Computed values

crystal, symmetry, case, theory, remark, defect formation energy [eV]
monoclinic ferrous pyrophosphate, P21/c, "neutral O vacancy (V_O) (site 1 of 4), relative to the pure elements, supercell of 44 atoms", GGA-PBEsol, -, 3.18
MgAu2O4, C2/c, "neutral Au-on-Mg antisite, 28-atom cell, from the pure elements", GGA-PBEsol, doubtful: it relaxed to a cell whose proportions differ from the given one's by over 8%, 6.40
monoclinic Al4ScN5, Cm, "neutral Sc-on-Al antisite (Sc_Al) (site 3 of 4), relative to the pure elements, supercell of 50 atoms", HSE06 hybrid DFT, doubtful: it includes the strain energy of another functional's geometry, -0.13
hexagonal Al2Cu3Ti, P63/mmc, "neutral Ti vacancy (V_Ti), relative to the pure elements, supercell of 48 atoms", r2SCAN meta-GGA, -, 2.52